DFT results

With transition-state theory on rev-vdW-DF2//r2SCAN+rVV10, we obtain for (cyclopentadienyl)tris(dimethylamido)hafnium adsorbed on W(110) + (2×1)-O(3-fold hollow) at θ = 1/2 (1.13 nm² cell) (remark: not checked against measurements; crowded by its periodic images) a Arrhenius activation energy of molecular desorption (250 °C) of 1.31 eV, a log10 of the rate constant of molecular desorption in s⁻¹ (150 °C) of 8.4 and a log10 of the rate constant of molecular desorption in s⁻¹ (250 °C) of 11.4.
With transition-state theory on r2SCAN+rVV10, we obtain for MoCl5 adsorbed on a full inhibitor layer of pyrrole (bound by pyrrole + OH* → C4H4N* + H2O; 2.7 per nm²), less one molecule per cell, on amorphous Al2O3 with 7.2 OH per nm² (1.11 nm² cell) (remark: not checked against measurements; one patch of a glass that a learned potential made; the slab has a lower form; with estimated vibrations) a Arrhenius activation energy of molecular desorption (400 °C) of 1.78 eV, a log10 of the prefactor of molecular desorption in s⁻¹ (400 °C) of 17.7, a log10 of the rate constant of molecular desorption in s⁻¹ (250 °C) of 0.5, a log10 of the rate constant of molecular desorption in s⁻¹ (400 °C) of 4.3 and a log10 of the rate constant of molecular desorption in s⁻¹ (550 °C) of 6.8.
Calculations on tetrakis(dimethylamido)titanium adsorbed on a full inhibitor layer of acetic acid (bound by AcOH + NH2* → C2H3O2* + NH3; 4.3 per nm²) on a-Si3N4 slab terminated by NH2 (4.3 nm⁻²) and NH (4.3 nm⁻²) (1.16 nm² cell) with transition-state theory on ωB97M-V//r2SCAN+rVV10 (remark: not checked against measurements; one patch of a glass that a learned potential made; the slab has a lower form; with estimated vibrations) yield a Arrhenius activation energy of molecular desorption (250 °C) of 0.88 eV, a log10 of the rate constant of molecular desorption in s⁻¹ (150 °C) of 8.4, a log10 of the rate constant of molecular desorption in s⁻¹ (250 °C) of 10.4 and a log10 of the rate constant of molecular desorption in s⁻¹ (350 °C) of 11.7.
With transition-state theory on rev-vdW-DF2//r2SCAN+rVV10, we obtain for 1-hexene adsorbed on OH-terminated amorphous HfO2 (6.7 OH nm⁻²) (1.19 nm² cell) (remark: not checked against measurements; one patch of a glass that a learned potential made) a Arrhenius activation energy of molecular desorption (250 °C) of 0.62 eV, a log10 of the rate constant of molecular desorption in s⁻¹ (150 °C) of 9.6, a log10 of the rate constant of molecular desorption in s⁻¹ (250 °C) of 11.0, a log10 of the rate constant of molecular desorption in s⁻¹ (350 °C) of 11.9 and a log10 of the rate constant of molecular desorption in s⁻¹ (450 °C) of 12.6.